Computed values

crystal, space group, method, result
FeNiB2, P21/c, MACE-MPA-0 (machine-learned potential), energy relative to the ordered Pmn21 structure -0.815 meV atom⁻¹
NaScPd₆O₈, Pm3̄, PBEsol, formation energy -1.16 eV per atom